{"formula": "Na2AcBiSe4", "sg": "P2/m", "xc": "r2SCAN+SOC", "orientationally averaged effective hole mass (harmonic average) [m₀]": 0.515}
{"formula": "ramsdellite TiO2", "case": "(100)-plane biaxial strain: +2.4%, cell clamped out of plane", "xc": "GFN1-xTB (tight binding)", "energy relative to the unstrained structure [meV per atom]": 8.703, "mean in-plane stress σ_∥ (positive = tensile) [GPa]": 5.553}